Simulation summary

compound	space group	case	method	remark	result	measured
Hf4ZrSnN8	Amm2	-2.4% uniaxial strain along [010]	TASK	-	computed smallest direct gap 1.131 eV	-
Sb2S3	R-3c	-	DFT-HSE06	doubtful: it relaxed to a cell whose proportions differ from the given one's by over 8%	computed smallest direct gap 1.937 eV	Sb2S3 (Pnma): smallest direct gap 1.72 eV (single crystal, optical absorption)
KMgBiF6	P312, #149	at 3 GPa	DFT-r2SCAN	-	computed smallest direct gap 4.878 eV	-
YSeO3F	P-1, #2	-	AM05	-	computed smallest direct gap 4.178 eV	-
KLi2LaBr6	R3, #146	-	sX-LDA	-	computed smallest direct gap 5.215 eV	-
C3I6	P-1	-	vdW-DF2	-	computed smallest direct gap 0.817 eV	-
Pb2Zn5S7	R3m, #160	-	DFT-HSE06	-	computed smallest direct gap 1.290 eV; hole mass (harmonic mean over directions) 2.342 m_e	-
zirconium germanate	P4/nbm, #125	+2% biaxial strain in the (001) plane, other dimensions held	DFT-r2SCAN	-	computed smallest direct gap 3.911 eV	-
GeSb4Se7	P-3m1	+1% uniaxial strain along [1-100]	DFT-HSE06	-	computed smallest direct gap 0.355 eV	-
pyrite-type GeN2	-	+1% biaxial strain in the (001) plane	GW (G0W0 from PBEsol)	-	computed smallest direct gap 3.966 eV	-
Br	Fmmm	-	HSE06+D3	-	computed smallest direct gap 1.802 eV	-
K2TeBr4I2	C2/m	-2% biaxial strain in the (010) plane	DFT-r2SCAN	-	computed smallest direct gap 2.272 eV	-
In2STe2	Imm2, #44	-	DD-r2SCANH	-	computed smallest direct gap 2.035 eV	-
Lu4Si3GeO14	R-3m, #166	-	DFT-HSE06	-	computed smallest direct gap 6.885 eV	-
LaAlTiO5	C2/c, #15	-	DFT-r2SCAN	-	computed smallest direct gap 3.985 eV	-
SiC2N4	Pn-3m, #224	+3.6% biaxial strain in the (111) plane	DFT-HSE06	-	computed smallest direct gap 5.594 eV; median energy of the optical transitions 8.054 eV; mean in-plane stress, positive in tension 2.848 GPa	-